compound, case, theory, remark, ⁶⁷Zn NQCC (C_Q) [MHz]
underdense amorphous InGaZnO4 of density 4.75 g/cm³, "Zn atom (bonded to 4 O; 2.44 Å from the defect) at interstitial H (charge -1; as a hydroxyl; nearest metals Zn at 2.4 Å, In at 2.5 Å, Zn at 2.5 Å, Zn at 2.9 Å and Ga at 3.1 Å)", HSE06 on r2SCAN geometries, "such values missed their lab check; a learned potential made the glass; metals trap two of the electrons, and in HSE06 such forms are almost never as stable as charge +1; the sign means little, as η is near 1", -12.4
amorphous oxide with a metal composition of In:Ga:Zn = 2:1:2, "Zn atom (bonded to 4 O; 3.92 Å from the defect) at an O vacancy holding two H (charge +2; as one H on metal and a hydroxyl; the missing O was bonded to 2 In and 2 Zn; nearest metals In at 2.2 Å, In at 2.6 Å, Zn at 2.7 Å, Zn at 3.0 Å and In at 3.8 Å)", HSE06 on r2SCAN geometries, such values missed their lab check; a learned potential made the glass; the structure isn't a minimum in HSE06, 21.6